Cleavage through a sheet of interstitial F in the (0001) plane of Co (P63/mmc, no. 194) (4.78 F per nm² or 1 per 4 primitive cells of the plane, neutral cell, cut between atomic planes 1.98 Å apart) was studied in r2SCAN+rVV10 on rescaled PBEsol geometries (remark: not checked against measurements), where its change in relaxed work of separation per F atom (bulk-to-surface segregation energy, negative if embrittling) equals -4.83 eV, its relaxed (W_sep − W_sep,pure)/W_sep,pure equals -72.2 % and its ideal work of separation to form two relaxed surfaces equals 1.412 J/m².